Calculated properties

Q: What does LAK give for dicobalt carbide in Pnnm, orthorhombic?
A: The computed band gap is 0.00 eV.

Task: estimate the DFT-HSE06 result for ZrAl2 in P6/mmm.
Answer: computed band gap 0.00 eV
When ZrAl2 (P63/mmc) is measured, the band gap is 0 eV (a metal, no gap).

Q: What does vdW-DF give for Co4Sb4TeSe3 in R3, rhombohedral?
A: The computed band gap is 0.43 eV.

Task: estimate the HSE12 result for Y4Al2O in I4/mmm, tetragonal.
Answer: computed band gap 0.00 eV

Task: estimate the HSE12s result for HgSbP in Cm, monoclinic (+1.6% uniaxial strain along [010], other dimensions held).
Answer: computed band gap 0.00 eV

Task: estimate the revPBE0 result for RbTe in Pbam, orthorhombic (on the lattice of CsTe).
Answer: computed band gap 2.33 eV

Q: What does GLLB-SC give for yttrium fluoroselenide in P63mc, hexagonal?
A: The computed band gap is 4.57 eV.

Q: What does DFT-r2SCAN give for TaAu in P21/m, monoclinic (on the lattice of VAu)?
A: The computed band gap is 0.00 eV.

Q: What does M08-SO give for cubic lithium antimonide?
A: The computed band gap is 3.45 eV.
Experimentally, it has a band gap of 1.25 eV (β).

Q: What does WC give for cubic boron arsenide (+1.8% shear strain between [110] and [001])?
A: The computed band gap is 1.02 eV.
Measurements on unstrained BAs (zincblende, F-43m) find a band gap of 1.82 eV.

Task: estimate the DFT-PBEsol result for SnSiC in Imm2, orthorhombic.
Answer: computed band gap 0.00 eV

Q: What does RS-DDH give for copper zinc silicon sulfide in Pmn21, orthorhombic (+2.25% uniaxial strain along [001])?
A: The computed band gap is 2.61 eV.
As measured, unstrained Cu2ZnSiS4 (orthorhombic wurtz-stannite, Pmn21) has an optical gap of 3.25 eV (optical band edge).

Task: estimate the DD-RSH-CAM result for FrCs3Br4 in Cmmm, orthorhombic (-1.5% biaxial strain in the (010) plane).
Answer: computed band gap 7.45 eV

Q: What does BLYP+U give for Cd4Zn3S5Te2 in R3m, rhombohedral (at 4.5 GPa)?
A: The computed band gap is 0.00 eV.

Task: estimate the DFT-HSE06 result for RhCu5 in P4/mmm, tetragonal.
Answer: computed band gap 0.00 eV

Task: estimate the PBEsol+SOC result for LaV2Si2C in P4/mmm, tetragonal (on the lattice of LaMo2Si2C).
Answer: computed band gap 0.00 eV

Q: What does HISS+SOC give for Cu3AuAl4 in P4/mmm, tetragonal?
A: The computed band gap is 0.00 eV.

Task: estimate the DFT-HSE06 result for V2Pt in Fmmm, orthorhombic.
Answer: computed band gap 0.00 eV

Q: What does r²SCAN+D4 give for CaMg2S3 in Immm, orthorhombic?
A: The computed band gap is 3.55 eV.

Task: estimate the DFT-HSE06 result for ZnN6 in C2, monoclinic (+3% uniaxial strain along [100]).
Answer: computed band gap 4.90 eV

Task: estimate the DFT-HSE06 result for KLaBaF6 in P-6, hexagonal (on the lattice of KLaPbF6).
Answer: computed band gap 9.21 eV

Task: estimate the HSE06+D3(BJ) result for TiSn3S3Se5 in P3m1, trigonal (-0.8% uniaxial strain along [1-100]) (remark: doubtful: the cells may differ in a second way, such as a distortion that only some of them made, so their differences needn't come from the stated change).
Answer: computed band gap 0.98 eV

Q: What does DFT-HSE06 give for CsTlIn2I4 in P2/m (+1% uniaxial strain along [010])?
A: The computed band gap is 2.64 eV.

Task: estimate the DFT-HSE06 result for Cu2ZnSiSTe3 in Cm, monoclinic.
Answer: computed band gap 1.20 eV